DFT results

compound	symmetry	method	bulk modulus B [GPa]
Cu1 Rh2 Zn3	Cmmm	r²SCAN	172
TiPt7Ge2	I4/mmm	r²SCAN	215
Ag3 Mg1 Y4	Pmmm	r²SCAN	63
SrScGe	P4/nmm	r²SCAN	45
Ca2 Hf1 O6 V1	C2/m	r²SCAN+U	182
S2 Se2 V3	C2/m	r²SCAN	75
C3 N7 O3 Rb1	Pca2$_{1}$	r²SCAN	16
Al5 Hf3	Pmmm	r²SCAN	114
B6 Ti5	Cmmm	r²SCAN	226
Nb2 Pt3 Rh3	Pmmm	r²SCAN	276
VRh2Pt4	C2/m	r²SCAN	258
Al1 Pt4 Si3	Pm	r²SCAN	188
Co1 Mn2 N8 Sr8	C2/m	r²SCAN	67
Cs4 P2 Pt1 S8	P-1	r²SCAN+rVV10	16
Ca3Al2TiO8	P21	r²SCAN	163
Ag1 O7 P2 Sr1	P2$_{1}$/c	r²SCAN	63